Calculated properties

With r²SCAN, we obtain for TeO2 in Fdd2 a shear modulus of 23.7 GPa, a Young's modulus of 59.0 GPa, a Poisson ratio of 0.24, a density of 5.53 g/cm³, a hydrostatic bulk modulus of 33.3 GPa and a universal anisotropy index of 10. Experiment gives TeO2 (P41212) a Young's modulus of 45 GPa, a Poisson's ratio of 0.33 and a density of 5.9 g/cm³. Experiment gives TeO2 (paratellurite, P41212) a shear modulus of 20.4 GPa (298 K, isotropic average). Experiment gives TeO2 (tetragonal, P41212) a bulk modulus of 44.4 GPa. Calculations on CsMgAlF6 in Imma with r²SCAN yield an electron density of states mass of 0.49 m_e, an effective density of conduction states at 300 K of 8.5e+18 per cm³, a distance to the next conduction band of 1.57 eV, a hole mass of 12 m_e, a hole density of states mass of 15 m_e and an effective density of valence states at 300 K of 1.5e+21 per cm³. Calculations on GaPdIrZr in I-4m2 with r²SCAN yield a states at Fermi level with spin-orbit coupling of 0.19 per eV per atom. Calculations on α-V2Zn2O7 with r²SCAN yield a field gradient Vzz (Zn) of 2.95 ×10²¹ V/m², a field gradient's asymmetry (Zn) of 0.99, a quadrupole coupling size (Zn) of 8.71 MHz, a highest NQR line (Zn) of 2.31 MHz, a field gradient Vzz (V) of 3.19 ×10²¹ V/m² and a field gradient's asymmetry (V) of 0.47. Calculations on Cs4PoSe in P4/mmm with r2SCAN+rVV10 yield a calculated band gap of 1.8 eV. With r²SCAN, we obtain for Zr3Ba2O8 in C2/m a hole mass (at 26° from the normal to the bc plane) of 2.3 m_e, a hole mass (along b) of 3.0 m_e and a hole mass (at 26° from c) of 11 m_e. With r²SCAN, we obtain for ZnRh3La4 in Pmm2 a shear modulus of 12.9 GPa, a Young's modulus of 36.2 GPa, a Poisson ratio of 0.41, a density of 7.86 g/cm³, a hydrostatic bulk modulus of 65.3 GPa and a universal anisotropy index of 1.7. Calculations on CoAgRbBr4 in P2_1/m with r2SCAN+U+rVV10 yield a calculated least direct gap of 2.54 eV.